Simulation summary

Compound & Case & Method & Remark & Result \\
\hline
silicon (100) surface in the 2×1 reconstruction with one hydrogen atom bonded to each dimer atom & surface Si atom (bonded to H and 3 Si, and to Ni of the adsorbate; 0.2 Å below the adsorbate-free surface's top heavy atom) beside the adsorbed product of the step Si-H* + Ni(iPr-amd)2 → Si-Ni(iPr-amd)* + HiPr-amd (iPr-amd = N,N'-diisopropylacetamidinato), θ = 0.85 nm⁻² & PBEsol ΔSCF on r2SCAN+rVV10 geometries & its lab check passed, but had no case like this; the product may have lower forms & Si 2p3/2 binding energy (referenced to the vacuum level of the adsorbate-free surface, calibrated to one measured line) 104.15 eV; Si 2p3/2 CLS relative to the substrate component 0.16 eV \\
clean β-Si$_3$N$_4$(0001) surface & surface Si atom (bonded to 3 N, and to I of the adsorbate; 0.2 Å below the adsorbate-free surface's top heavy atom) beside reacted SiH2I2 (split into H2ISi (on N and Si) and I (on Si)), θ = 0.67 nm⁻² & r2SCAN ΔSCF on r2SCAN+rVV10 geometries & its lab check passed, but had no case like this; the surface is metastable, as it has a lower form; other products may be lower & Si 2p3/2 binding energy (referenced to the vacuum level of the adsorbate-free surface, calibrated to one measured line) 107.66 eV; Si 2p3/2 CLS relative to the substrate component 0.85 eV; initial-state part of BE(Si 2p3/2) − BE(substrate Si 2p3/2) 1.09 eV; final-state (screening) contribution to the Si 2p3/2 binding energy shift from the substrate line -0.24 eV \\